DFT results

According to r2SCAN+U, LiLa7Ni8O16(O2)8 (space group P1) has a ρ_calc of 5.22 g/cc and an E_hull (compound itself excluded from the hull) of 216 meV per atom.
At the the study of doping limits (r2SCAN, against HSE06's band edges) level, ordered CuGaAl2Te0.5S4.5 (space group P1, #1) shows a p-type dopability limit above the valence band edge of 1.13 eV, an n-type doping limit below the CBM of 0.92 eV and a min(n-type doping limit below CBM, p-type doping limit above VBM) of 0.92 eV.
According to DFT-r2SCAN, the (10-13) surface plane of ScMg2Rh3 intermetallic (space group P-3m1, #164) has a specific surface energy of 1.91 J m-2.
At the r2SCAN+rVV10 level, barium zinc arsenide (BaZn2As2) (space group P-3m1, #164) shows a net magnetic moment μ of 0.00 μB per atom.